Calculated properties

cubic cadmium(II) telluride, substitutional S on the Te site / r2SCAN+rVV10 / net atomic charge of S from Bader analysis, defect charge state 0 -0.93 e